With hybrid DFT (HSE06), we obtain for the Al_{Zr}-Sc_{Zr} associate in monoclinic ZrO2 (#14) a net spin moment (charge -2) of 0 μB. With hybrid DFT (HSE06), we obtain for As on Si's site next to a vacancy of Ge in zinc-blende SiGe (F-43m) (an ordered alloy) (remark: As_Si–v_Ge(-1) can rearrange into a lower defect) a net spin moment (charge -1) of 0 μB. Calculations on the Ti_{Mg}-V_{O} associate in rock-salt MgO with hybrid DFT (HSE06) (remark: Ti_Mg–v_O(+4) may not be converged) yield a net spin moment (charge +4) of 0 μB. Calculations on the La_{Hf}-Sr_{Hf} associate in HfZrO4 (#7) (atomically ordered alloy) with hybrid DFT (HSE06) (remark: the host may rearrange around La_Hf–Sr_Hf(+1)) yield a net spin moment (charge +1) of 2 μB. With hybrid DFT (HSE06), we obtain for the Cd_{Ga}-Zn_{Ga} associate in wurtzite GaN a net spin moment (charge 0) of 2 μB, a net spin moment (charge -1) of 1 μB and a net spin moment (charge -2) of 0 μB. With hybrid DFT (HSE06), we obtain for the Mg_{Al}-N_{O} associate in theta-Al2O3 a net spin moment (charge +2) of 0 μB, a net spin moment (charge +1) of 1 μB, a net spin moment (charge 0) of 0 μB, a net spin moment (charge -1) of 1 μB and a net spin moment (charge -2) of 0 μB. Calculations on interstitial N next to interstitial O in 4H-SiC (P63mc) with hybrid DFT (HSE06) (remark: N_i–O_i can rearrange into a lower defect; the host may rearrange around N_i–O_i(+1)) yield a net spin moment (charge +1) of 0 μB. Calculations on Ca on Hf's site next to W on Hf's site in monoclinic HfO2 (P21/c) with hybrid DFT (HSE06) (remark: the host may rearrange around Ca_Hf–W_Hf(+2)) yield a net spin moment (charge +2) of 0 μB. With hybrid DFT (HSE06), we obtain for the Mg_{Ga}-V_{Ga} associate in zinc-blende GaAs (#216) (remark: Mg_Ga–v_Ga can rearrange into a lower defect) a net spin moment (charge -2) of 0 μB, a net spin moment (charge -3) of 1 μB and a net spin moment (charge -4) of 0 μB. Calculations on the Hf_{Y}-Si_{Y} associate in cubic Y2O3 (#206) with hybrid DFT (HSE06) yield a net spin moment (charge +3) of 1 μB, a net spin moment (charge +2) of 0 μB, a net spin moment (charge 0) of 0 μB, a net spin moment (charge -1) of 1 μB and a net spin moment (charge -2) of 0 μB. With hybrid DFT (HSE06), we obtain for the Al_{Si}-Si_{i} associate in diamond cubic Si (remark: Al_Si–Si_i(+2) has rearranged away from the named sites) a net spin moment (charge +2) of 1 μB. With hybrid DFT (HSE06), we obtain for Ga on Si's site in alpha-quartz SiO2 (P3221) a net spin moment (charge +1) of 2 μB, a net spin moment (charge 0) of 1 μB and a net spin moment (charge -1) of 0 μB. Calculations on the Ge_{Si}-Si_{N} associate in β-Si3N4 (#176) with hybrid DFT (HSE06) (remark: some electrons of Ge_Si–Si_N(-3) may be the host's own; Ge_Si–Si_N can rearrange into a lower defect) yield a net spin moment (charge -3) of 0 μB. Calculations on the V_{O}-V_{O} associate in rutile GeO2 (#136) with hybrid DFT (HSE06) (remark: v_O–v_O(+4) may not be converged) yield a net spin moment (charge +4) of 0 μB. Calculations on Mg on Ti's site next to Nb on Ti's site in anatase TiO2 (I41/amd) with hybrid DFT (HSE06) (remark: the host may rearrange around Mg_Ti–Nb_Ti(+1)) yield a net spin moment (charge +1) of 0 μB. Calculations on the Li_{Ga}-Ti_{Ga} associate in monoclinic Ga2O3 with hybrid DFT (HSE06) yield a net spin moment (charge +1) of 2 μB, a net spin moment (charge 0) of 1 μB and a net spin moment (charge -1) of 0 μB. Calculations on Ge on Al's site next to Si on Al's site in wurtzite AlN (P63mc) with hybrid DFT (HSE06) yield a net spin moment (charge +2) of 0 μB, a net spin moment (charge 0) of 0 μB and a net spin moment (charge -2) of 0 μB. Calculations on the Ge_{La}-V_{La} associate in hexagonal La2O3 with hybrid DFT (HSE06) (remark: Ge_La–v_La can rearrange into a lower defect) yield a net spin moment (charge -2) of 0 μB. Calculations on the point defect C_{As} in zinc-blende AlAs (#216) with hybrid DFT (HSE06) yield a net spin moment (charge -1) of 0 μB. With hybrid DFT (HSE06), we obtain for the C_{N}-H_{i} associate in BN (#216) a net spin moment (charge 0) of 0 μB and a net spin moment (charge -2) of 0 μB. With hybrid DFT (HSE06), we obtain for the Ga_{In}-Ti_{In} associate in bixbyite In2O3 a net spin moment (charge +2) of 1 μB and a net spin moment (charge +1) of 0 μB. Calculations on the S_{As}-V_{As} associate in CuAu-type InGaAs2 (atomically ordered alloy) with hybrid DFT (HSE06) yield a net spin moment (charge +2) of 0 μB and a net spin moment (charge 0) of 0 μB.